compound	space group	functional	remark	energy of mixing from CsMgAgSe2 and CsZnAgSe2 in the Cmme structure [meV/atom]
ordered CsMg0.5Zn0.5AgSe2	C222, #21	hybrid DFT (HSE06)	doubtful: it includes the strain energy of another functional's geometry	-1.643